rev-vdW-DF2 run on bare WC(0001), ending in W, ordered monolayer of the phosphonic acid C6H7O3P (R-PO(OH)2 → RPO3H* + ½ H2, R = phenyl), 3.9 molecules/nm², 2 per cell (remark: this kind of calculation missed its lab check) finished: d_SAM (top uncoated-surface atom to top adsorbate atom, excl. H) = 7.3 angstrom